We ran rev-vdW-DF2 on the band of the Si-N stretch of NH2 bonded to Si (mixed with the motion of the slab's own bonds; 4 modes per cell) on Si(100)-2×1 saturated with one NH2 and one H per dimer (NH2 groups aligned on one side of the row) (1.2 nm² cell) (remark: not checked against measurements) and found that its out-of-plane IR intensity per cell is 35 km/mol.

When the band of the bend of OH bonded to Si (the 2nd highest in wavenumber of 3 such; one mode per cell) at the reacting site after the step O-H* + SiMe2(NMe2)2 → O-SiMe2(NMe2)* + HNMe2 on low-cristobalite SiO2(101) (single-silanol coverage: 4.9 nm⁻²) (1.6 nm² cell) is calculated with PBEsol (remark: not checked against measurements; the product may have lower forms), the out-of-plane IR intensity per cell is 19 km/mol.